r²SCAN ΔSCF on r²SCAN+rVV10 geometries predicts that a surface Ga atom (bonded to 3 O, and to Cl of the adsorbate; 1.1 Å below the adsorbate-free surface's top heavy atom) beside reacted Si2Cl6 (split into Cl5Si2 (on O and Zn) and Cl (on Ga)) on InGaZnO4 (amorphous, bare surface) (coverage 0.86 per nm²) (remark: its lab check passed, but had no case like this; one small patch, and a learned potential made the glass; its calibration, in a metal, may not carry over; other products may be lower) has a Ga 2p3/2 core ionization energy (relative to the vacuum level of the surface with no adsorbate, calibrated using one experimental peak) of 1123.72 eV.